Simulation summary

heterojunction formed by GaP on (001)-oriented Si / r2SCAN / valence band discontinuity ΔEv (positive if higher in GaP): -0.71 eV / conduction band discontinuity ΔEc (positive if higher in GaP): 0.36 eV
interface between InAs and the GaSb(001) substrate / r2SCAN / valence band discontinuity ΔEv (positive if higher in InAs): -0.40 eV / conduction band discontinuity ΔEc (positive if higher in InAs): -0.77 eV